{"compound": "gas-phase dissociative electron attachment e⁻ + ReO2Me → ReO2⁻ + CH3", "method": "PBE0-D3(BJ)//ωB97X-D3(BJ)", "remark": "not checked against measurements", "0 K thermochemical threshold energy [eV]": 0.97}
{"compound": "chlorinated α-Al2O3(0001), with 5.1 terminal Cl and 5.1 bridging OH per nm²", "system": "surface Cl atom (bonded to Al; level with the surface's top heavy atom; one of 7 alike)", "method": "PBEsol ΔSCF on r2SCAN+rVV10 geometries", "remark": "its lab check passed, but had no case like this", "chlorine 2p3/2 ionisation energy referred to the vacuum level and calibrated against one measured line [eV]": 205.57}
{"compound": "Tl solute atom in the Σ7 (321)/[-111] symmetric tilt GB in face-centred cubic Au", "system": "A = 0.95 nm² per solute", "method": "DFT-PBEsol", "remark": "only its sign in r2SCAN was checked against measurements", "effect of solute on work of separation, per solute atom, Rice-Wang (positive = cohesion-enhancing, negative = embrittling), ground-state solute site on either fracture surface [eV]": -0.95}
{"compound": "V_O centre in the near-interface region of the SiO2/4H-SiC(11-20) system", "system": "2.0 Å into the amorphous SiO2 from interface 1, at a site bonded to 2 Si, Fermi level at the VBM of 4H-SiC, against O2 molecules", "method": "DFT-HSE06", "remark": "one site in one model; not checked against measurements", "E_form(q = +2) [eV]": 5.40, "E_form(q = +1) [eV]": 5.47, "E_form(q = 0) [eV]": 5.43}
{"compound": "β-Si3N4", "space_group": "P63/m", "system": "interstitial Cr", "method": "DD-RSH-CAM", "shortest Cr–N bond length, q = +2 [Å]": 2.33, "shortest Cr–N bond length, q = +1 [Å]": 2.35, "shortest Cr–N bond length, q = -1 [Å]": 2.31, "shortest Cr–N bond length, q = -4 [Å]": 2.37}
{"compound": "bare bixbyite In2O3(111)", "system": "ligand transfer O* + NbCl5 → O-NbCl4* + Cl*, which hands Cl to a top In atom (originally bonded to 5 O), 1.78 nm² cell", "method": "RPBE//r2SCAN+rVV10", "remark": "not checked against measurements; a higher saddle may lie on the way; other bonds change too", "reverse activation energy [eV]": 1.68}
{"compound": "atomic H adsorbed on amorphous InGaZnO4 with 6.9 OH per nm²", "system": "coverage 0.86 per nm²", "method": "RPBE-D3//r2SCAN+rVV10", "remark": "not checked against measurements; a self-trapped state could be lower; the gap nearly closes, so it's sensitive to the cell and method; one small patch, and a learned potential made the glass; the surface is metastable, as it has a lower form; a bond of the surface opens", "adsorption energy E_ads (negative = exothermic) [eV]": -2.68, "adsorption energy referenced to half a gas-phase H2 molecule [eV]": -0.39}
{"compound": "isolated Ru atom on substrate-free 1H-WSe2 single layer with two side-by-side through-thickness Se divacancies", "method": "rev-vdW-DF2 on r2SCAN+rVV10 geometries", "remark": "the same calculation in r2SCAN+rVV10 missed its lab check", "Eb at the lowest-energy site, relative to the free atom (positive = bound) [eV]": 5.44, "saddle-point energy for permeation relative to the free atom [eV]": -5.35, "energy at the global minimum site vs. adatom on the pristine sheet [eV]": -2.93, "energy difference between the penetration transition state and an adatom on the pristine sheet, positive if the transition state is higher [eV]": -2.84}
{"compound": "amorphous Ga-Zn oxide (Ga:Zn = 5:1)", "system": "Zn atom (bonded to 4 O; to 5 O without the defect; 2.54 Å from the defect) at an O vacancy (charge +2; the missing O was bonded to 2 Ga and 2 Zn; nearest metals Ga at 2.2 Å, Ga at 2.4 Å, Zn at 2.5 Å, Zn at 2.7 Å and Ga at 3.0 Å)", "method": "LAK on r2SCAN geometries", "remark": "such values missed their lab check; a learned potential made the glass; includes a lasting rearrangement of the glass; the sign means little, as η is near 1", "⁶⁷Zn quadrupolar coupling constant C_Q [MHz]": 17.1}
{"compound": "amorphous silicon oxycarbide with 9% C and no H (modelled as Si42C10O64)", "system": "reaction Si-O + NH3 → Si-NH2 + H-O of one molecule with one Si-O bond, at one 1.66 Å bond picked as typical, with the attacked Si bonded to 3 O and 1 C, and the leaving O to 2 Si at an angle of 129° to the bond", "method": "r2SCAN+rVV10", "remark": "barely checked against measurements; the glass is a bond-switching model; other bonds change too; probably about 0.2 eV too low, to judge by coupled cluster on molecules; includes the molecule's move from another atom, where it may react more easily", "Ea (from the molecule's lowest state next to the bond) [eV]": 2.04}
{"compound": "initially bare Cu(110), after adsorbing 5.6 Br per nm²", "system": "0.72 nm² cell", "method": "rev-vdW-DF2//r2SCAN+rVV10", "remark": "r2SCAN+rVV10 missed its lab check on level shifts", "E_vac − EF [eV]": 5.68, "Δφ vs. the unmodified surface [eV]": 0.95}
{"compound": "gaseous BH2Br", "system": "name: bromoborane", "method": "ωB97X-D3(BJ)", "net atomic charge of boron in the Hirshfeld scheme [e]": 0.15, "partial charge per H atom (Hirshfeld) [e]": -0.05, "net atomic charge of bromine in the Hirshfeld scheme [e]": -0.05}